First-principles data

When Mn-site Mo (next to 1 Fe, 1 Mn, 8 Ni and 2 Pt) in Mn2Fe3Pt3Ni8 (Pm, no. 6) (1 of 4 replaced) is calculated with r2SCAN meta-GGA, the electronic DOS in a window of about ±0.4 eV centered on the Fermi energy is 0.688 states/eV per atom, the spin polarization ratio near the Fermi energy is -35.78 %, the cell spin magnetic moment is 41.71 μB and the largest on-site spin moment is 3.877 μB. When a neutral Al vacancy defect (site 7 of 7) in InAl7P5As3 (Cm, no. 8) (32-atom host supercell) is calculated with optPBE-vdW, the cell spin magnetic moment is 1.002 μB. We ran vdW-DF-cx on MgZr2Mo (110) (P4/mmm, no. 123) (9.6 Å slab) and found that its electronic DOS in a window of about ±0.2 eV centered on the Fermi energy is 1.143 states/eV per atom. We ran r2SCAN meta-GGA on V2Se3 (110) (P-1, no. 2) (8.0 Å slab) (remark: not the ground state; doubtful) and found that its electron affinity is 4.76 eV. We ran HSE06 hybrid DFT on Pt-site Mn in B20 PtAl (P2_13, no. 198) (1 of 16 replaced) and found that its electronic DOS in a window of about ±0.4 eV centered on the Fermi energy is 0.119 states/eV per atom, its spin polarization ratio near the Fermi energy is -27.47 %, its cell spin magnetic moment is 4.354 μB and its largest on-site spin moment is 4.126 μB. We ran MACE-MPA-0 (machine-learned potential) on a neutral Ir-on-Ge antisite defect (5-fold site) in Ir5Ge7 (I4mm, no. 107) (supercell of 36 atoms, under germanium-rich conditions) and found that its defect formation energy is 3.31 eV. When V2MoO6 (100) (P4_2/mnm, no. 136) (9.3 Å slab) is calculated with v2-sregTM (remark: doubtful), the work function φ is 5.71 eV. When In2GeSTe2 (100) (I4mm, no. 107) (8.4 Å slab) is calculated with r2SCAN meta-GGA, the surface energy σ is 0.10 J m-2. When Mg-site Mo in akimotoite (MgSiO3) (R-3, no. 148) (1 of 8 replaced) is calculated with HSE06 hybrid DFT, the calculated widest band gap in the vicinity of the Fermi level is 3.766 eV, the calculated E_LUMO − E_HOMO is 1.964 eV, the cell spin magnetic moment is 2 μB and the largest on-site spin moment is 1.652 μB. Measurements on undoped MgSiO3 (enstatite, Pbca) find a band gap of 8.8 eV (300 K, normal-incidence specular reflectance). When Nb4Mn5Al (110) (P4/mmm, no. 123) (6.4 Å slab) is calculated with GGA-PBEsol, the magnetic moment is 0.59 μB per atom. We ran DD-RSH-CAM on Y-site Ca in thortveitite-type Y2Si2O7 (1 of 6 replaced) and found that its calculated widest band gap in the vicinity of the Fermi level is 5.812 eV, its calculated E_LUMO − E_HOMO is 1.659 eV, its cell spin magnetic moment is 1 μB and its largest on-site spin moment is 0.370 μB. When Ti3Co2Au3 (P-62m) is calculated with DFT-LDA (remark: doubtful: it includes the strain energy of another functional's geometry), the formation energy is -0.48 eV per atom. When ZrTaAlC (P6_3mc, no. 186) is calculated with r²SCAN+SOC, the electronic DOS in a window of about ±0.2 eV centered on the Fermi energy is 0.311 states/eV per atom. When the (11-20) surface of Pt2NiSi4 (R-3m) (9.4 Å film) is calculated with vdW-DF-cx, the work function φ is 5.03 eV. We ran GGA-PBEsol on a (100) film of Fe2CoPdNi2 (about 11 Å thick (on the ordered crystal's own axes), with Au for the outermost Ni) and found that its electronic DOS in a window of about ±0.2 eV centered on the Fermi energy is 0.883 states/eV per atom, its spin polarization ratio near the Fermi energy is -60.08 % and its largest on-site spin moment is 2.991 μB. When Te4BiAs3Cl4 (Cm, no. 8) is calculated with r²SCAN+D3(BJ), the mh* (harmonic average over directions) is 0.691 m_e and the ΔE_mix vs. P63mc TeAsCl and P63mc TeBiCl is 6.576 meV atom⁻¹. We ran GGA-PBEsol on Cu-site Zn in AgCu2I4 (P-42m, no. 111) (1 of 8 replaced) and found that its electronic DOS in a window of about ±0.4 eV centered on the Fermi energy is 0.626 states/eV per atom. We ran GGA-PBEsol on a thin film exposing the (10-10) face of Hf6ZnSn2 (around 13 Å in thickness, indices relative to the ordered structure's axes, outermost Sn exchanged for In) and found that its work function φ is 4.04 eV. We ran r²SCAN+SOC on the (10-10) surface of La2Cu3Al (P63/mmc) (9.6 Å film) and found that its work function φ is 2.29 eV. We ran HSE06 hybrid DFT on AlNbO4 (010) (C2/c, no. 15) (15.1 Å slab) and found that its calculated direct gap Eg,dir is 4.354 eV. We ran EAM (force field) on AuCu5 (P-62m, no. 189) and found that its volume is 12.8 Å³ per atom. When YZnIn2 (P4/mmm, no. 123) is calculated with r2SCAN meta-GGA, the electronic DOS in a window of about ±0.4 eV centered on the Fermi energy is 0.337 states/eV per atom. We ran HSE06 hybrid DFT on a thin film exposing the (001) face of Ni3GeSi2 (t_film ≈ 8 Å, surface ∥ parent {101}_tet, Pt replacing the outermost Ni) and found that its work function φ is 4.94 eV. We ran r2SCAN meta-GGA on the (10-10) surface of La3IrSn3Ge2 (P-62m) (19.8 Å film) (remark: doubtful: the cells may differ in a second way, such as a distortion that only some of them made, so their differences needn't come from the stated change) and found that its geometric slab thickness excluding atomic radii is 18.40 Å. We ran r2SCAN meta-GGA on a neutral S vacancy defect (next to 1 Sn and 2 Th) in Rb2ThSnS4 (P2/m, no. 10) (32-atom host supercell, chemical potentials taken from the elemental phases) and found that its defect formation energy is 4.44 eV. When Ag-site Pb in Sc2IrAg (P4/mmm, no. 123) (1 of 8 replaced) is calculated with r²SCAN+SOC (remark: doubtful: it includes the strain energy of another functional's geometry), the substitution energy E_sub is 0.24 eV. We ran r2SCAN meta-GGA on Ti2PSb (P6_3/mmc, no. 194) and found that its cell length a is 3.641 Å and its c-axis length is 12.56 Å. We ran r²SCAN+D3(BJ)+SOC on Ta5Ru6Cu (001) (Immm, no. 71) (13.1 Å slab) and found that its work function φ is 4.86 eV. When Al-site Nb (site 3 of 5) in TiAl3 (I4/mmm, no. 139) (with 8.33% niobium) is calculated with r2SCAN meta-GGA, the electronic DOS in a window of about ±0.4 eV centered on the Fermi energy is 0.395 states/eV per atom. We ran GGA-PBEsol on CoNi5 (101) (P4/mmm, no. 123) (9.5 Å slab) and found that its work function φ is 4.72 eV. When the (10-10) surface of MgSc2B6 (P6/mmm) (4.7 Å film) is calculated with GGA-PBEsol, the electronic DOS in a window of about ±0.2 eV centered on the Fermi energy is 0.449 states/eV per atom. When a neutral Sc-on-Hf antisite in MgSc2Hf (R-3m) (36-atom cell, from the pure elements) is calculated with GGA-PBEsol (remark: doubtful: it relaxed to a cell whose proportions differ from the given one's by over 8%), the defect formation energy is 0.03 eV.